1. ordered InSb0.5As0.5 [Cm], R3m ordering: DFT-PBEsol energy relative to the Cm ordering 12.55 meV atom⁻¹